Simulation summary

intermetallic Ag₆AuZn₅ (space group Immm) was studied in DFT-r2SCAN, where its density of states at the Fermi level equals 0.27 per eV per atom.

the lithium nickel palladium hydride Li₂NiPdH₆ (space group Fm-3m) was studied in DFT-r2SCAN, where its density of states at the Fermi level equals 0.12 per eV per atom.

intermetallic Ti₃RhZn₂ (space group P4mm) was studied in DFT-r2SCAN, where its density of states at the Fermi level equals 0.59 per eV per atom.

intermetallic Ca₂CoSn₈ (space group P4/mmm) was studied in DFT-r2SCAN, where its density of states at the Fermi level equals 0.32 per eV per atom.

intermetallic Y₂Au₆Zn (space group P-3m1) was studied in DFT-r2SCAN, where its density of states at the Fermi level equals 0.36 per eV per atom.

Within DFT-r2SCAN, Sr2Pd3InGe4 (space group P-4m2) is found to have a density of states at the Fermi level of 0.43 per eV per atom.

intermetallic BaPdIn₂Sn (space group I4mm) was studied in DFT-r2SCAN, where its density of states at the Fermi level equals 0.41 per eV per atom.

Within DFT-r2SCAN, intermetallic ScCo₄Zn (space group F-43m) is found to have a density of states at the Fermi level of 0.98 per eV per atom.

Within DFT-r2SCAN, the palladium arsenide PdAs₄ (space group P2₁/c) is found to have a density of states at the Fermi level of 0.35 per eV per atom.

intermetallic Pd₂Bi (space group Cmcm) was studied in DFT-r2SCAN, where its density of states at the Fermi level equals 0.50 per eV per atom.

Within DFT-r2SCAN, intermetallic Y₂CuAu (space group Amm2) is found to have a density of states at the Fermi level of 0.74 per eV per atom.

Within DFT-r2SCAN, intermetallic NbAl₂ (space group Cmmm) is found to have a density of states at the Fermi level of 0.42 per eV per atom.

Within r2SCAN+rVV10, Y₆Si₂SbTe₃ (space group C2/m) is found to have a density of states at the Fermi level of 0.20 per eV per atom.

Sc5CoPt4 (space group P4/mmm) was studied in DFT-r2SCAN, where its density of states at the Fermi level equals 0.53 per eV per atom.

intermetallic Zr₅Ni (space group P4/mmm) was studied in DFT-r2SCAN, where its density of states at the Fermi level equals 0.98 per eV per atom.

intermetallic La₄CoCu₃ (space group Pmm2) was studied in DFT-r2SCAN, where its density of states at the Fermi level equals 0.82 per eV per atom.